Computed values

Mo<sub>2</sub>Ti<sub>3</sub>Ge<sub>3</sub>C<sub>8</sub> in P3m1, #156
functional: DFT-HSE06
formation energy: 0.27 eV/atom

Al<sub>2</sub>Tl<sub>2</sub>SeTe<sub>3</sub> in P3m1, #156
functional: r2SCAN+rVV10
formation energy: -0.31 eV/atom

TiSb<sub>2</sub> in P4/nmm, #129
functional: DFT-PBEsol
formation energy: -0.29 eV/atom

Sn<sub>4</sub>Cr in Im-3m, #229
functional: LAK
remark: doubtful: it includes the strain energy of another functional's geometry
formation energy: 0.30 eV/atom

CuSn3O4 in Amm2
functional: DFT (LDA)
remark: doubtful: it includes the strain energy of another functional's geometry
formation energy: -1.32 eV/atom

ordered Cd<sub>0.6</sub>Zn<sub>0.4</sub>S in I-4m2, #119
functional: mBEEF
remark: doubtful: it includes the strain energy of another functional's geometry
formation energy: -0.79 eV/atom

monoclinic MgCu2SiTe3Se in Cm, no. 8
functional: DFT-PBEsol
formation energy: -0.29 eV/atom

BaLiAs in P6<sub>3</sub>/mmc, #194
functional: DFT-PBEsol
formation energy: -1.00 eV/atom

NbMoAl10 in P312
functional: LDA+SOC
formation energy: -0.24 eV/atom

Ag<sub>5</sub>Ni<sub>2</sub> in C2/m, #12
functional: PET-OMat-S (machine-learned potential)
formation energy: 0.17 eV/atom

Ca<sub>2</sub>SrNAs in P4/mmm, #123
functional: GAM
formation energy: -0.53 eV/atom

Ta<sub>6</sub>CN<sub>2</sub> in P-31m, #162
functional: MS-PBEl
formation energy: -0.74 eV/atom

Nb<sub>2</sub>Si in P6<sub>3</sub>/mmc, #194
functional: DFT-PBEsol
formation energy: -0.40 eV/atom

TaRuPtNi in Pmmm
functional: DFT-r2SCAN
formation energy: -0.50 eV/atom

YVCu2Te4 in P2/m
functional: optPBE-vdW
formation energy: -0.49 eV/atom

In<sub>2</sub>GeTe<sub>4</sub> in C2/m, #12
functional: DFT (LDA)
formation energy: -0.17 eV/atom

In<sub>3</sub>BN<sub>2</sub>P<sub>2</sub> in P-4m2, #115
functional: AM05
formation energy: 0.07 eV/atom

Ti3CN2 in Immm
functional: PET-OMat-S (machine-learned potential)
formation energy: -1.51 eV/atom

NiRhIrHf in Pmmm, #47
functional: DFT-PBEsol
formation energy: -0.67 eV/atom

VHf<sub>3</sub>Si<sub>4</sub> in Pmmm, #47
functional: DFT-PBEsol
formation energy: -0.44 eV/atom

stannite SnCdCu<sub>2</sub>S<sub>4</sub> in I-42m, #121
functional: PET-OMAD-S (machine-learned potential)
formation energy: -0.44 eV/atom

ordered Hf<sub>0.5</sub>Zr<sub>0.5</sub>S<sub>2</sub> in P2/m, #10
functional: r2SCAN+D3(BJ)
formation energy: -1.88 eV/atom

CdZn2Se3 in Cc
functional: MS-B86bl
remark: doubtful: it includes the strain energy of another functional's geometry
formation energy: -0.60 eV/atom

Al<sub>5</sub>W in P6<sub>3</sub>22, #182
functional: DFT-r2SCAN
formation energy: -0.18 eV/atom